First-principles data

Sc2RuGeSi in C2/m by PBEsol (remark: without LO-TO splitting) -> highest optical phonon frequency at Γ 430 cm^-1
Mo-Ni compound Mo2Ni in I4/mcm by MACE-MPA-0 (machine-learned potential) (remark: without LO-TO splitting) -> highest optical phonon frequency at Γ 270 cm^-1
potassium platinum antimonide K2PtSb2 in Cmcm by PBEsol (remark: without LO-TO splitting) -> highest optical phonon frequency at Γ 215 cm^-1
Ca-Au-In compound CaAu2In2 in I4/mmm by PBEsol (remark: without LO-TO splitting) -> highest optical phonon frequency at Γ 157 cm^-1